Calculations on MnPd4Pt2 (space group No. 1) with r2SCAN meta-GGA yield a magnetization M of 0.0 μB/atom.
Calculations on HgMn4S8 (space group No. 2) with r2SCAN+rVV10 yield a magnetization M of 0.0 μB/atom.
With r2SCAN+rVV10, we obtain for Y8PtS3 (space group No. 186) a magnetization M of 0.0 μB/atom.
Calculations on Ba2Ni(BO3)2 (space group No. 166) with r2SCAN+U yield a magnetization M of 0.0 μB/atom.
With r2SCAN+U, we obtain for NiPtIrO6 (space group No. 163) a magnetization M of 0.1 μB/atom.
Calculations on HfZrCoIr (space group No. 216) with r2SCAN meta-GGA yield a magnetization M of 0.4 μB/atom.
Calculations on Y2Co4Ge3P (space group P4mm) with r2SCAN meta-GGA yield a magnetization M of 0.2 μB/atom.
With r2SCAN+U, we obtain for LiV2O5 (space group No. 31) a magnetization M of 0.0 μB/atom.